First-principles data

Task: estimate the SevenNet-l3i5 (machine-learned potential) result for the (010) face of Ti2Hf2CN (Cmmm) (7.6 Å thin film).
Answer: surface energy per unit area 1.62 J/m^2

Task: estimate the DFT-LDA result for the (11-20) face of hexagonal niobium diboride (7.7 Å thin film) (remark: doubtful: it includes the strain energy of another functional's geometry).
Answer: surface energy per unit area 3.17 J/m^2

Task: estimate the GGA-PBE result for the (001) face of ScInO3 (C2/m) (6.6 Å thin film) (remark: doubtful: it includes the strain energy of another functional's geometry).
Answer: surface energy per unit area 0.62 J/m^2

Task: estimate the GGA-PBEsol result for the (100) face of NiCoSi2 (Pmn2_1) (4.7 Å thin film).
Answer: surface energy per unit area 2.28 J/m^2

Q: What does r²SCAN give for the (010) face of HgCd2S2Se (Cm) (6.2 Å thin film)?
A: The surface energy per unit area is 0.38 J/m^2.

Q: What does MACE-MPA-0 (machine-learned potential) give for the (010) face of Pb6SSe5 (C2/m) (13.1 Å thin film)?
A: The surface energy per unit area is 0.24 J/m^2.

Q: What does DFT-LDA give for the (11-20) face of SnPbSSe (R3m) (8.4 Å thin film) (remark: doubtful: it includes the strain energy of another functional's geometry)?
A: The surface energy per unit area is 0.39 J/m^2.

Q: What does DFT-LDA give for the (111) face of tin (Fm-3m) (16.4 Å thin film) (remark: doubtful: it includes the strain energy of another functional's geometry)?
A: The surface energy per unit area is 0.49 J/m^2.
When Sn (I41/amd) is measured, the mean surface energy is 0.685 J/m² (at the melting point).